Simulation summary

CaMgIn4Sn2 [P4/mmm]
functional: DFT-r2SCAN
formation energy: -0.21 eV/atom

Sc2AlB6 [P6/mmm]
functional: DFT-r2SCAN
formation energy: -0.62 eV/atom

WO2Cl2 [Imm2]
functional: r2SCAN+D4
formation energy: -1.81 eV/atom
measured: WO2Cl2 (phase not stated): formation enthalpy -187.2 kcal/mol

SnPO$_3$F [Cc, monoclinic]
functional: DFT-PBEsol
formation energy: -2.10 eV/atom

Nb$_6$AlSn [Pm-3, cubic]
functional: DFT-r2SCAN
formation energy: -0.22 eV/atom

BaGa$_4$ [I4/mmm, tetragonal]
functional: DFT-r2SCAN
formation energy: -0.51 eV/atom

WOCl$_2$ [C2/m, monoclinic]
functional: r2SCAN+rVV10
formation energy: -1.53 eV/atom
measured: WOCl2 (phase not stated): formation enthalpy -648 kJ/mol (298 K)

Mg$_3$PbS [Pm-3m, cubic]
functional: r2SCAN+rVV10
formation energy: -0.42 eV/atom

DyMg$_5$CuAg$_3$ [R3m, rhombohedral]
functional: DFT-r2SCAN
formation energy: -0.16 eV/atom

LiCa$_2$GeN$_3$ [C2/c, monoclinic]
functional: DFT-r2SCAN
formation energy: -0.83 eV/atom

Ba$_2$AgF$_7$ [P-1, triclinic]
functional: r2SCAN+rVV10
formation energy: -3.01 eV/atom

HgZnS2 [I-42d]
functional: r2SCAN+rVV10
formation energy: -0.58 eV/atom